Q: What does r2SCAN+rVV10 give for a 6-atom Mo cluster on α-cristobalite SiO2(101) with 4.9 Cl per nm² (lowest form found, unreacted with the surface) (remark: this method missed its lab check; rests on an intact structure that is metastable against reacting with the surface)?
A: The binding energy per atom against isolated adatoms (positive if bound) is 2.57 eV, the energy to detach one atom as an isolated adatom is 4.09 eV, the energy per atom relative to the bulk metal is 3.18 eV, the binding energy per atom against free atoms (positive if bound) is 2.81 eV, the energy to split into adsorbed clusters of 4 and 2 atoms is 4.31 eV and the energy to split into adsorbed clusters of 3 and 3 atoms is 6.90 eV.

Q: What does r2SCAN give for an O atom (bonded to 2 In and 2 Ga; 3.82 Å from the defect) at interstitial H (charge +1; as a hydroxyl; nearest metals Zn at 2.2 Å, Zn at 2.4 Å, In at 2.5 Å, Ga at 2.7 Å and Ga at 2.8 Å) in InGaZnO4 in the amorphous state (remark: not checked against measurements; a learned potential made the glass; without the cell's charged background, about 0.2 eV higher per unit of positive charge; with the core hole its sign may differ)?
A: The initial-state O 1s binding-energy shift (relative to its element's mean in the defect-free film) is 0.29 eV and the initial-state O 1s binding-energy shift (relative to the same atom without the defect) is 0.14 eV.

Task: estimate the PBEsol ΔSCF on r2SCAN+rVV10 geometries result for a Pt atom (in C9H15Pt; bonded to 8 C) of the adsorbed product of the step Pt(MeCp)Me3 → C9H15Pt* + H* (Pt(MeCp)Me3 dissociates at a C-H bond of the ring's methyl) on adsorbate-free Ru(0001) (surface coverage 0.99 nm⁻²) (remark: its lab check passed, but had no case like this; its calibration, in a metal, may not carry over; the product may have lower forms; a charge-transfer final state, so the main line may lie higher; less sure for a transition metal in a compound).
Answer: core-level Pt 4f7/2 binding energy (from the Fermi level, calibrated to one measured line) 73.22 eV

Q: What does r2SCAN-D4//PBE0-D3(BJ) give for the gas-phase reaction SbCl2(NEt2) → SbCl2 + NEt2 (remark: not checked against measurements)?
A: The bond dissociation enthalpy at 298 K is 209.6 kJ/mol.

Q: What does harmonic transition-state theory on RPBE//rev-vdW-DF2 give for the conversion of adsorbed MoO(C2H5)F3 and adsorbed hydrogen into adsorbed MoOF3 and adsorbed C2H6 on Mo(110)?
A: The log10 of the forward rate constant in s⁻¹ (200 °C, per site at unit coverages) is 2.9, the log10 of the forward rate constant in s⁻¹ (300 °C, per site at unit coverages) is 4.8, the log10 of the forward rate constant in s⁻¹ (400 °C, per site at unit coverages) is 6.1 and the log10 of the backward rate constant in s⁻¹ (300 °C, per site at unit coverages) is -0.9.

Task: estimate the DD-PBE0 on HSE06 geometries result for Mg_Ti in rutile (TiO2) (charge -1, spin 1/2, about Cs symmetry, nucleus: Ti with 6 O at 1.85 to 2.10 Å, 2.1 Å from the atom with the most spin) (remark: this charge is never the stable one).
Answer: isotropic ⁴⁷Ti hyperfine coupling a 2.73 MHz, axial ⁴⁷Ti hyperfine coupling b (A∥ = a + 2b) -0.20 MHz, quadrupole coupling eQVzz/h of ⁴⁷Ti -11.6 MHz and net spin on the atom (in its Voronoi cell) -0.024 electrons

Q: What does r2SCAN give for diffusion of the Nb_Hf-V_Hf complex in baddeleyite-type HfO2 (path: the lowest for long-range travel along one line, charge -3) (remark: not checked against measurements)?
A: The migration barrier is 3.27 eV.

Task: estimate the B2GP-PLYP-D3(BJ)//ωB97X-D3(BJ) result for gas-phase negative ion formation via e⁻ + SnOI2 → SnI2⁻ + O (remark: not checked against measurements).
Answer: thermochemical threshold energy at 0 K 0.71 eV

Q: What does LAK give for cubic Sr3Ir4Sn4 in I-43m, no. 217 (structure optimized with r2SCAN)?
A: The product ρλ of resistivity and mean free path (constant mean free path) is 29.8 ×10⁻¹⁶ Ω m².

Q: What does r2SCAN give for an In atom (bonded to 5 O and 1 H; to 6 O without the defect; 2.09 Å from the defect) at interstitial H (charge -1; as H on metal; nearest metals Zn at 1.6 Å, In at 2.1 Å, Ga at 2.7 Å, Zn at 2.8 Å and In at 3.2 Å) in amorphous In-Ga-Zn oxide (In:Ga:Zn = 2:1:1) (remark: such values missed their lab check, which had only other elements; a learned potential made the glass; usually not the lowest form at this charge; the sign means little, as η is near 1)?
A: The quadrupole coupling C_Q of ¹¹⁵In is -210 MHz and the field-gradient asymmetry η is 0.90.

Q: What does r2SCAN ΔSCF on r2SCAN+rVV10 geometries give for a surface In atom (bonded to 3 P, and to O of the adsorbate; 0.5 Å below the adsorbate-free surface's top heavy atom) beside intact adsorbed acetylacetone (enol) on clean InP(110) surface (surface coverage 0.68 nm⁻²) (remark: its lab check passed, but had no case like this; its calibration, in a metal, may not carry over)?
A: The core-level In 3d5/2 binding energy (from the vacuum level of the adsorbate-free surface, calibrated to one measured line) is 449.38 eV.

Task: estimate the ωB97M-V with measured sublimation enthalpies and rev-vdW-DF2's formation energy of the solid result for the reaction Ti(CH3CH(CH3)O)4(g) + 1/2 [AlCl3]2(g) + 7/2 H2(g) → TiAl(s) + 4 CH3CH(CH3)OH(g) + 3 HCl(g) (remark: this method missed its lab check).
Answer: reaction enthalpy at 298 K 6.56 eV

Task: estimate the LAK ΔSCF on r2SCAN geometries result for an In atom (with a share of the trapped electrons; neighbours O at 2.12, 2.17, 2.20 and 2.26 Å; nearest metal In at 3.04 Å; 4.05 Å from the defect) at interstitial H (charge -1; as a hydroxyl; nearest metals In at 2.6 Å, In at 2.7 Å, In at 2.8 Å, In at 2.9 Å and In at 2.9 Å) in amorphous In2O3 (remark: not checked against measurements; a learned potential made the glass; it may ionize in a larger cell; metals trap two of the electrons, and in HSE06 such forms are almost never as stable as charge +1; includes a lasting rearrangement of the glass; without the cell's charged background, about 0.2 eV higher per unit of positive charge).
Answer: core-level In 3d binding-energy shift (relative to its element's mean in the defect-free film) -0.58 eV

Q: What does HISS give for Zr_Al in wurtzite AlN in P6_3mc, no. 186 (spin state with total moment 0 μB for defect charge +1 and 1 μB for defect charge 0) (remark: this method missed its lab check)?
A: The transition level above valence band (+1/0) is 5.06 eV and the transition level below conduction band (+1/0) is 1.56 eV.

Task: estimate the LDA result for polar orthorhombic (Pca21) Hf0.5Zr0.5O2 with Al on 12.5% of the cation sites, Si on 6.25% of the cation sites and compensating vacancies on 3.12% of the O sites (stress-free, one quasi-random Hf13Zr13Al4Si2O62 cell, single domain, axis 1 the long one and 3 along the polarization as counted from fluorite) (remark: not checked against measurements; uncertain, as one strain is very soft).
Answer: piezoelectric constant d31 -0.3 pm/V, piezoelectric constant d32 -2.8 pm/V, piezoelectric constant d15 4.4 pm/V and piezoelectric constant d24 22.8 pm/V

Q: What does HSE06 give for As on Si's site next to B on Si's site in diamond cubic Si in Fd-3m (in its lowest form at each charge)?
A: The change in formation energy at a hydrostatic volume change of -1.5% (charge 0) is -146 meV, the change in formation energy at a hydrostatic volume change of +1.5% (charge 0) is 140 meV, the change in formation energy at -2% biaxial strain in the (001) plane in the most favourable orientation (charge 0) is -248 meV, the change in formation energy at +2% biaxial strain in the (001) plane in the most favourable orientation (charge 0) is 231 meV, the change in formation energy at -1% strain under uniaxial stress along [110] in the most favourable orientation (charge 0) is -59 meV and the change in formation energy at +1% strain under uniaxial stress along [110] in the most favourable orientation (charge 0) is 53 meV.

Q: What does HSE06 ΔSCF on r2SCAN+rVV10 geometries give for a surface Mg atom (bonded to 5 O, and to Cl of the adsorbate; 0.1 Å above the adsorbate-free surface's top heavy atom) beside intact adsorbed AlMe2Cl on clean MgO(100) surface (surface coverage 0.71 nm⁻²) (remark: its lab check passed, but had no case like this; its calibration, in a metal, may not carry over)?
A: The core-level Mg 2p3/2 binding energy (from the vacuum level of the adsorbate-free surface, calibrated to one measured line) is 53.81 eV.

Q: What does transition-state theory on r2SCAN+rVV10 give for the reaction N-H* + HfCl4 → N-HfCl3* + HCl at a full inhibitor layer of acetylacetone (enol) (bound by Hacac + NH2* → C5H7O2* + NH3; 3.4 per nm²), less one molecule per cell, on NH2/NH-terminated amorphous Si3N4 (4.3 NH2/nm², 4.3 NH/nm²) (surface cell area 1.16 nm², p = 10 Pa) (remark: not checked against measurements; from a constrained structure, not a true saddle; its edge-sharing tetrahedra may be unusually reactive; one patch of a glass that a learned potential made; the separated products may be too high; the slab has a lower form; with estimated vibrations)?
A: The log10 of the net rate per site in s⁻¹, ignoring competing reactions (150 °C) is -8.0, the log10 of the net rate per site in s⁻¹, ignoring competing reactions (250 °C) is -3.5 and the log10 of the net rate per site in s⁻¹, ignoring competing reactions (350 °C) is -2.2.

Q: What does r2SCAN give for the Cu adatom on the Al/Cu-terminated (20-1) surface of C2/m CuAl (surface atoms shifted to the lowest-energy configuration found at the cut's own periodicity, cell setting with β = 125°) (remark: not checked against measurements; this form of the face wouldn't be stable in equilibrium)?
A: The effective formation energy (against the bulk, stoichiometric crystal at 300 °C) is 0.76 eV.

Q: What does LAK + Boltzmann transport with a constant mean free path give for cubic Ba in Fm-3m, no. 225 (structure optimized with r2SCAN) (remark: not checked against measurements; the lattice has imaginary phonons at 295 K in one or more functionals)?
A: The transverse orbital magnetoresistance Δρ/ρ (averaged over three axes, with field times mean free path at 100 T nm) is 11 %, the transverse orbital magnetoresistance Δρ/ρ (averaged over three axes, with field times mean free path at 1000 T nm) is 280 %, the longitudinal orbital magnetoresistance Δρ/ρ (averaged over three axes, with field times mean free path at 100 T nm) is 11 % and the longitudinal orbital magnetoresistance Δρ/ρ (averaged over three axes, with field times mean free path at 1000 T nm) is 150 %.

Q: What does r2SCAN give for Si3Ge (P-4m2) with Bi on 0.694% of the Si sites (2.5×10²⁰ cm⁻³) (ordered alloy, periodic array of neutral dopants, site beside 2 Si and 2 Ge, at the undoped r2SCAN lattice, site symmetry mm2, no spin-orbit coupling) (remark: the same calculation in HSE06 missed its lab check; another form is close in energy, and other methods may prefer it)?
A: The calculated change in the band gap (undoped host with as many electrons in jellium) is 0.000 eV.

Q: What does r2SCAN+rVV10 give for a Hf atom (in C3H8HfN; bonded to N, and to 3 O of the surface) of the adsorbed product of the step O-H* + (O)2Hf(NEtMe)2* → (O)3Hf(NEtMe)* + HNEtMe (earlier: Hf(NEtMe)4 binds at O-H and loses NEtMe as HNEtMe, then the grafted group loses NEtMe as HNEtMe to another O-H) on (0001)-oriented α-Al2O3 with its surface hydroxylated to 15.3 bridging OH per nm² (surface coverage 0.73 nm⁻²) (remark: the product may have lower forms)?
A: The bond length Hf-N is 2.06 Å, the shortest bond length Hf-O (to the surface) is 1.92 Å, the longest bond length Hf-O (to the surface) is 1.93 Å and the height above the adsorbate-free surface's top heavy atom is 0.8 Å.

Task: estimate the r2SCAN-D4/SMD//B3LYP-D4 result for the cleavage of the Si–O bond of Si(OH)2F-OH by HF in the presence of H3O⁺ in water (with 3 extra water molecules treated explicitly, 1 mol L⁻¹ preassembled etchant, via an associative pathway) (remark: this method missed its lab check).
Answer: Gibbs energy of the reactant complex relative to the separated reactants (25 °C) 18.4 kJ/mol, Gibbs energy of the first transition state relative to the separated reactants (Si-F forms and H transfer, 25 °C) 43.7 kJ/mol, Gibbs energy of the first intermediate relative to the separated reactants (adduct, 25 °C) 25.4 kJ/mol, Gibbs energy of the second intermediate relative to the separated reactants (adduct, 25 °C) 12.4 kJ/mol, Gibbs energy of the third transition state relative to the separated reactants (Si-O breaks, 25 °C) 24.4 kJ/mol and Gibbs energy of the product complex relative to the separated reactants (25 °C) 0.1 kJ/mol

Q: What does r2SCAN give for a junction of one Al-terminated and one Al2-terminated θ-CuAl2(110) electrode separated by a layer of Cl with an areal density of 11.5 atoms nm⁻² (listed in order from bottom to top, close-packed rows aligned in plane) (remark: this method missed its lab check; an idealized interface; a small or negative work is unsure; a lower structure may exist)?
A: The work of separation (at the weakest cut) is 0.03 J/m².